{"formula": "Sc₂InAlN₄", "sg": "P4/mmm, No. 123", "case": "(110) slab, 6.7 Å thick layer", "xc": "GGA-PBEsol", "surface energy γ [J/m²]": 1.03}
{"formula": "Li₃As", "sg": "P6₃/mmc, No. 194", "case": "(0001) slab, 7.8 Å thick layer", "xc": "PBEsol+D3(BJ)", "surface energy γ [J/m²]": 0.88}
{"formula": "RbKAuAs", "sg": "Ama2", "case": "(110) surface, 7.3 Å film", "xc": "HSE06", "remark": "doubtful: it includes the strain energy of another functional's geometry", "surface energy γ [J/m²]": 0.49}
{"formula": "LaAgF₄", "sg": "P4/mmm, No. 123", "case": "(101) slab, 9.9 Å thick layer", "xc": "vdW-DF-cx", "remark": "doubtful: it includes the strain energy of another functional's geometry", "surface energy γ [J/m²]": 0.52}
{"formula": "ScTa₂Ga₄", "sg": "I4/mmm, No. 139", "case": "(101) slab, 12.6 Å thick layer", "xc": "GGA-PBEsol", "surface energy γ [J/m²]": 1.78}
{"formula": "TiCu₂", "sg": "Cmcm, No. 63", "case": "(100) slab, 7.9 Å thick layer", "xc": "GGA-PBEsol", "surface energy γ [J/m²]": 2.35}
{"formula": "Ni₅O₈", "sg": "C2/m, No. 12", "case": "(100) slab, 13.5 Å thick layer", "xc": "PET-OMat-S (machine-learned potential)", "remark": "not the ground state", "surface energy γ [J/m²]": 0.78}
{"formula": "IrCo₂AgAl₄", "sg": "R-3m, No. 166", "case": "(11-20) slab, 4.2 Å thick layer", "xc": "GGA-PBEsol", "surface energy γ [J/m²]": 1.79}